First-principles data

When CaLa2RhS4O2 [P-1] is calculated with SevenNet-0 (machine-learned potential), the elastic Debye temperature is 270.0 K.